| Compound | Space group | Theory | Bulk modulus [GPa] |
|---|---|---|---|
| Co4Ge2Mn3 | #164 | r2SCAN | 139 |
| PdPtSi | #216 | r2SCAN | 202 |
| In3BP4 | P-4m2 | GFN1-xTB (tight binding) | 81 |
| InGa2BAs4 | Pm | PBEsol | 73 |
| Mg2PbGePAs3 | P1 | PET-OMAD-S (machine-learned potential) | 51 |
| As2GaSb | #166 | PET-MAD-S 1.6 (machine-learned potential) | 68 |
| Ru3Ti | #194 | PBEsol | 275 |
| Mo5NbRu2 | #139 | PET-OMAD-S (machine-learned potential) | 259 |